{"compound": "lithium cyanamide (Li2CN2)", "space_group": "P6_3/mmc", "method": "r²SCAN", "electronic permittivity": 2.80, "lowest optical vibration at Γ [cm⁻¹]": 42, "highest vibration at Γ, with the longitudinal shift [cm⁻¹]": 2226}